Computed values

## amorphous HfO2 with 6.7 OH per nm², surface Hf atom (bonded to 6 O, and to N of the adsorbate; 3.1 Å below the adsorbate-free surface's top heavy atom) beside the adsorbed product of the step O-H* + O-Hf(C5H5)(NMe2)2* → (O)2Hf(C5H5)(NMe2)* + HNMe2 (earlier: HfCp(NMe2)3 binds at O-H and loses NMe2 as HNMe2), coverage 0.84 per nm²
PBEsol ΔSCF on r2SCAN+rVV10 geometries results
remark: its lab check passed, but had no case like this; one small patch, and a learned potential made the glass; its calibration, in a metal, may not carry over; the product may have lower forms; less sure for a transition metal in a compound
core-level Hf 4f7/2 binding energy (from the vacuum level of the adsorbate-free surface, calibrated to one measured line): 20.59 eV